| crystal | symmetry | system | method | remark | result |
|---|---|---|---|---|---|
| amorphous In-Ga oxide (In:Ga = 1:5) | - | Ga atom (neighbours O at 1.81, 1.82, 1.89 and 1.93 Å; nearest metal Ga at 2.79 Å; 2.06 Å from the defect) at an O vacancy (charge +2; the missing O was bonded to 3 Ga; nearest metals Ga at 1.7 Å, Ga at 2.1 Å, Ga at 2.2 Å, Ga at 2.5 Å and Ga at 3.3 Å) | LAK ΔSCF on r2SCAN geometries | not checked against measurements; a learned potential made the glass; without the cell's charged background, about 0.2 eV higher per unit of positive charge | Ga 2p core-level binding energy shift relative to the Ga average in the defect-free film 0.48 eV |
| Ga atom occupying an Ni site in amorphous Ni$_{50}$Zr$_{50}$ | - | site average | r2SCAN | not checked against measurements; a learned potential made the glass; only 2 sites gave a value | substitution energy relative to bulk Ga and bulk Ni -0.07 eV |
| amorphous Ga-Zn-O with Ga:Zn = 5:1 | - | O atom (neighbours Ga at 1.92 Å (which has 5 O), Ga at 1.96 Å (5 O), Zn at 1.96 Å (4 O), Zn at 2.18 Å (4 O); 2.53 Å from the defect) at interstitial H (charge -1; as H on metal; nearest metals Zn at 1.7 Å, Ga at 1.7 Å, Zn at 2.8 Å, Ga at 3.1 Å and Ga at 3.1 Å) | r2SCAN | such values missed their lab check; a learned potential made the glass; usually not the lowest form at this charge | NQCC C_Q for ¹⁷O 2.58 MHz; asymmetry η$_{Q}$ of the quadrupole coupling tensor 0.34 |
| CoCp2 adsorbed on GaN(0001), with OH on three in four of the top Ga atoms and H2O on the rest | - | molecularly adsorbed at 0.95 per nm² | r2SCAN+rVV10 | the gap nearly closes, so it's sensitive to the cell and method; the slab has an unscreened polarization field; the surface is metastable, as it has a lower form | deformation energy of the substrate 0.02 eV; adsorbate distortion energy 0.01 eV; interaction energy of the deformed adsorbate and surface -0.63 eV; dispersion component of the adsorption energy from the nonlocal correlation functional -0.38 eV |
| extra Pt atom in organosilicate glass (SiCOH), CH$_{2}$ bridge fraction 25% | - | charge state +1, averaged over the lowest-energy site in each cell | r2SCAN | the glass is a bond-switching model | Bader charge of Pt -0.29 e; total spin moment M$_{tot}$ 1 μB |
| amorphous Ga-Zn-O with Ga:Zn = 2:1 | - | O atom (of a hydroxyl; neighbours Ga at 1.89 Å (which has 4 O), Ga at 2.14 Å (5 O); H at 0.979 Å; 0.98 Å from the defect) at interstitial H (charge +1; as a hydroxyl; nearest metals Ga at 2.3 Å, Ga at 2.6 Å, Ga at 2.7 Å, Ga at 3.1 Å and Ga at 3.3 Å) | r2SCAN ΔSCF | a learned potential made the glass; includes a lasting rearrangement of the glass; without the cell's charged background, about 0.2 eV higher per unit of positive charge | O 1s core-level binding energy shift relative to the O average in the defect-free film 1.22 eV |
| hafnium zirconate (HfZrO$_{4}$) | Pc | N$_{\mathrm{O}}$-Si$_{\mathrm{Hf}}$ complex, polar orthorhombic phase, Hf and Zr in alternate (001) planes, charge 0, spin 1/2, on the O site with 2 Hf and 1 Zr at a mean 2.11 Å, about C1 symmetry, nucleus: N with 1 Si at 1.83 Å, 1 Hf at 2.25 Å and 1 Zr at 2.32 Å, part of the defect and with the most spin | r2SCAN on HSE06 geometries | this charge is never the stable one | ¹⁴N NQCC 4.79 MHz; local spin population from Voronoi analysis 0.832 electrons |
| amorphous In-Ga-Zn-O (In:Ga:Zn = 5:1:6) | - | O atom (bonded to 4 In; to 3 In without the defect; 3.04 Å from the defect) at an O vacancy (charge 0; the missing O was bonded to 3 In; nearest metals In at 1.5 Å, In at 2.2 Å, In at 2.6 Å, In at 3.5 Å and Zn at 3.5 Å) | LAK on r2SCAN geometries | such values missed their lab check; a learned potential made the glass; includes a lasting rearrangement of the glass | NQCC C_Q for ¹⁷O -2.91 MHz |